Within DFT (r2SCAN), rhombohedral MgTiN₂ in R3̄m, No. 166 is found to have a ΔHf of -1.56 eV/atom.
monoclinic Ba₆Ag₃Au in P2₁/m, No. 11 was studied in DFT (r2SCAN), where its ΔHf equals -0.29 eV/atom.
Within DFT (r2SCAN), a random mixed crystal of Zr₁.₃₃₃Nb₄.₆₆₇Ni₁₆Ge₇ in Fm3̄m, No. 225 is found to have a ΔHf of -0.43 eV/atom.
Within r2SCAN+rVV10, rhombohedral EuGa₂I₆ in R3, No. 146 is found to have a ΔHf of -0.97 eV/atom.
orthorhombic BaYAgSe₃ in Cmcm, No. 63 was studied in r2SCAN+rVV10, where its ΔHf equals -1.82 eV/atom.
monoclinic Y₂(CN₂)₃ (yttrium cyanamide) in C2/m, No. 12 was studied in DFT (r2SCAN), where its ΔHf equals -0.94 eV/atom.
Within DFT (r2SCAN), a random mixed crystal of CaGe₁₋ₓSnₓ (x = 0.267) in Cmcm, No. 63 is found to have a ΔHf of -0.74 eV/atom.
Within DFT (r2SCAN), a random mixed crystal of GeₓHf₁₋ₓO₂ (x = 0.976) in P4₂/mnm, No. 136 is found to have a ΔHf of -1.85 eV/atom.